DFT results

- TiNb2S4 in Pmma: r2SCAN+rVV10 crystallographic density Dx 4.93 g/cc, energy relative to the most stable decomposition products 5 meV/atom, cohesion energy 5.86 eV/atom
- SrCuScF6 in P2_1: r2SCAN computed Eg 2.5 eV
- CaNiMoO4(O2) in P-1: r2SCAN+U crystallographic density Dx 4.48 g/cc, energy relative to the most stable decomposition products 138 meV/atom
- K4FeTe3 in Pnma: r2SCAN maximum local moment m_max 3.32 Bohr magnetons, magnetisation μ0M 0.00 T, energetic preference for ferromagnetism over the lowest-lying alternative ordering -5 meV per magnetic atom